First-principles data

Mo2V2S7Se (space group P3m1), neutral Mo vacancy (site 2 of 2), 36-atom cell | r2SCAN+D3(BJ) | mean outward shift of the defect site's first shell of neighbours: 0.011 Å | largest shift of a host atom: 0.330 Å
AgNCO (space group P21/m), Cd on the Ag site, 1 in every 8 substituted | PET-MAD-S 1.6 (machine-learned potential) (remark: doubtful: it includes the strain energy of another functional's geometry) | substitution energy: -0.51 eV